DFT results

formula, functional, remark, interfacial cleavage energy [J/m^2], "effective work of adhesion min(W_sep, 2γ_metal) [J/m^2]", equilibrium wetting angle θeq [degrees]
In(101)/CaTiO3(001) (orthorhombic perovskite structure) interface, r2SCAN+rVV10, this method failed a lab check: a work of adhesion's change between two substrates, 0.53, 0.53, 88